TlRb2CsCl4 (I4/mmm) by TASK -> CBM effective mass 0.82 m_0